Calculated properties

chlorine atom replacing ruthenium at the Σ3 [1-10](112) symmetric tilt grain boundary in RuAl of CsCl type (one solute atom per 0.87 nm²) was studied in r2SCAN (remark: not checked against measurements; the host has moments that may be an artifact), where its ΔE_seg for the lowest-energy segregation site, bulk RuAl substitutional reference (negative = attractive) equals -0.88 eV.